Computed values

formula & symmetry & theory & volume [Å³/atom] \\
\hline
Ga$_2$LuAlO$_6$ & R3 & GGA-PBEsol & 10.3 \\